Calculated properties

| Crystal | Space group | Case | Method | Remark | Result |
|---|---|---|---|---|---|
| Au2MoPd2 | P-3m1 | - | r²SCAN+SOC | - | density of states within about 0.2 eV of the Fermi level 0.732 states/eV per atom |
| ordered In0.75Al0.25P0.5As0.5 | P3m1 | - | r²SCAN | - | lattice constant a 4.156 Å; lattice constant c 13.72 Å |
| Ag2CaIn | - | slab cut parallel to the (10-10) plane, roughly 8 angstroms thick, using the ordered phase's crystallographic axes | PBEsol | - | lattice constant a 4.746 Å; lattice constant b 9.011 Å; mean distance to the nearest neighbour 2.865 Å; height between the outermost atoms 6.556 Å |
| ZrSnSe4 | P-1 | - | r²SCAN+D3(BJ) | - | bulk modulus 31 GPa |
| Ge5Hf10Mo | Pm | pair in the middle configuration | PBEsol | - | density of states within about 0.4 eV of the Fermi level 0.661 states/eV per atom |
| Ni2AuSn4 | R-3m | (11-20) surface, 10.5 Å film | HSEsol | - | density of states within about 0.2 eV of the Fermi level 0.368 states/eV per atom |
| Pt2RuSc3 (110) surface | P4/mmm | t_film = 4.6 Å | optPBE-vdW | doubtful | density of states within about 0.2 eV of the Fermi level 0.692 states/eV per atom |
| B-V2O5 | C2/c | Ag substituting for V, 1 in 8 | DD-RSH-CAM | - | calculated gap between filled and empty levels 1.555 eV |
| HfN4TaZr2 | P-6m2 | Hf_Ta^0 defect, 32-atom cell, chemical potentials of the pure elements | r²SCAN | doubtful | defect formation energy -1.38 eV |
| A15 triniobium aluminide | Pm-3n | Cr_Al defect, 1 of 16 replaced | r²SCAN | - | lattice constant a 5.178 Å; mean distance from the doped site to its 12 nearest neighbours 2.855 Å; change in volume per atom -0.326 % |
| Cu2ZnSiS2Se2 | C2 | Hg substituting for Cu, 1 in 8 | PBEsol | - | lattice constant a 11.99 Å; lattice constant b 5.407 Å; lattice constant c 5.417 Å; mean distance from the doped site to its 4 nearest neighbours 2.582 Å; change in volume per atom 3.480 % |
| stannite CdCu2GeTe4 | - | - | GW (G0W0@r²SCAN) | doubtful | calculated widest gap near the Fermi level 0.285 eV |